Calculated properties

compound	system	method	remark	change in electronic energy from quartet to doublet [eV]
gaseous MoBr4⁻	quartet, anion of: molybdenum tetrabromide	ωB97M-V//ωB97X-D3(BJ)	the doublet is spin-contaminated, so the true gap may differ much	0.42
gaseous RhCp(OH2)⁻	quartet, in loosely held pieces, anion of: aqua(cyclopentadienyl)rhodium	ωB97M-V//ωB97X-D3(BJ)	-	0.16
gaseous MoMeF2	name: difluoro(methyl)molybdenum	r2SCAN-D4//ωB97X-D3(BJ)	the doublet is spin-contaminated, so the true gap may differ much	0.50
gaseous Mo(cod)⁺	quartet, cation of: (1,5-cyclooctadiene)molybdenum	PBE0-D3(BJ)//ωB97X-D3(BJ)	a ground state's spin is unsure	0.12
gaseous MoCl3(NMe2)⁻	quartet, anion of: trichloro(dimethylamido)molybdenum	PBE0-D3(BJ)//ωB97X-D3(BJ)	-	0.57
gaseous MoCl4(PMe3)⁻	quartet, anion of: tetrachloro(trimethylphosphine)molybdenum	ωB97M-V//ωB97X-D3(BJ)	the doublet is spin-contaminated, so the true gap may differ much	0.53
gaseous Mo(NtBu)Br2⁻	quartet, anion of: dibromo(tert-butylimido)molybdenum	ωB97M-V//ωB97X-D3(BJ)	a ground state's spin is unsure	0.01
gaseous NbOF⁻	quartet, anion of: fluorooxoniobium	B2GP-PLYP-D3(BJ)//ωB97X-D3(BJ)	the doublet is spin-contaminated, so the true gap may differ much; a ground state's spin is unsure	0.15
gaseous TiH	name: titanium monohydride	B2GP-PLYP-D3(BJ)//ωB97X-D3(BJ)	the doublet is spin-contaminated, so the true gap may differ much	0.38
gaseous NbI2	name: niobium diiodide	PBE0-D3(BJ)//ωB97X-D3(BJ)	the doublet is spin-contaminated, so the true gap may differ much	0.59
gaseous Mo(O)HCl⁺	quartet, rearranged, cation of: chlorohydridooxomolybdenum	PBE0-D3(BJ)//ωB97X-D3(BJ)	-	0.55
gaseous CoOF2	name: difluorooxocobalt	B2GP-PLYP-D3(BJ)//ωB97X-D3(BJ)	the doublet is spin-contaminated, so the true gap may differ much	1.88
gaseous Rh(OAc)⁻	quartet, anion of: (acetato)rhodium	ωB97M-V//ωB97X-D3(BJ)	the doublet is spin-contaminated, so the true gap may differ much; a ground state's spin is unsure	0.01
gaseous NbFCl	name: chlorofluoroniobium	ωB97M-V//ωB97X-D3(BJ)	the doublet is spin-contaminated, so the true gap may differ much	0.55
gaseous IrF2	name: iridium difluoride	ωB97M-V//ωB97X-D3(BJ)	the doublet is spin-contaminated, so the true gap may differ much	0.39
gaseous Mo(EtCp)H2	name: (ethylcyclopentadienyl)dihydridomolybdenum	r2SCAN-D4//ωB97X-D3(BJ)	-	0.22
gaseous Rh(C5Me5)⁻	quartet, anion of: (pentamethylcyclopentadienyl)rhodium	PBE0-D3(BJ)//ωB97X-D3(BJ)	the doublet is spin-contaminated, so the true gap may differ much	0.35
gaseous IrBr⁺	quartet, cation of: iridium monobromide	ωB97M-V//ωB97X-D3(BJ)	the doublet is spin-contaminated, so the true gap may differ much	0.53
gaseous CoH⁻	quartet, anion of: cobalt monohydride	ωB97M-V//ωB97X-D3(BJ)	the doublet is spin-contaminated, so the true gap may differ much; a ground state's spin is unsure	0.26
gaseous MoCpF2	name: (cyclopentadienyl)difluoromolybdenum	ωB97M-V//ωB97X-D3(BJ)	a ground state's spin is unsure	-0.04
gaseous RuOBr	name: bromooxoruthenium	B2GP-PLYP-D3(BJ)//ωB97X-D3(BJ)	a ground state's spin is unsure	0.06
gaseous Mo(NMe2)2⁺	quartet, cation of: bis(dimethylamido)molybdenum	B2GP-PLYP-D3(BJ)//ωB97X-D3(BJ)	the doublet is spin-contaminated, so the true gap may differ much	0.55
gaseous NbCl3⁻	quartet, anion of: niobium trichloride	r2SCAN-D4//ωB97X-D3(BJ)	the doublet is spin-contaminated, so the true gap may differ much	0.44
gaseous WO(OH)	name: hydroxooxotungsten	ωB97M-V//ωB97X-D3(BJ)	the doublet is spin-contaminated, so the true gap may differ much	0.33